Calculated properties

Within DFT (r2SCAN), substitutional Si on the Ge site (Si_Ge) in Al3PdZr3Ge2 in P31m (on 1 of 6 sublattice sites) is found to have a lattice parameter a of 6.786 Å, a unit-cell edge length c of 3.918 Å, a doped-site bond distance d_avg, averaged over the 9 nearest neighbours of 2.720 Å and a per-atom volume change ΔV/V_0 of -0.656 %.

Within DFT (r2SCAN), substitutional Bi on the Zn site (Bi_Zn) (site 1 of 2) in Zn3HgTe4 in Pmm2 (on 1 of 12 sublattice sites) is found to have a lattice parameter a of 4.454 Å, a lattice constant b of 8.954 Å, a unit-cell edge length c of 6.282 Å, a doped-site bond distance d_avg, averaged over the 4 nearest neighbours of 3.030 Å and a per-atom volume change ΔV/V_0 of 3.945 %.